DFT results

When nickel incorporated on the indium sublattice (Ni_In) in ordered In0.5Al0.5P (P-4m2) is calculated with r2SCAN meta-GGA, the number of unpaired electrons per defect of charge -1 is 2, the number of unpaired electrons per defect of charge -2 is 1, the on-site magnetic moment of Ni in the -1 charge state, integrated over the PAW sphere is 1.23 μB and the on-site magnetic moment of Ni in the -2 charge state, integrated over the PAW sphere is 0.75 μB.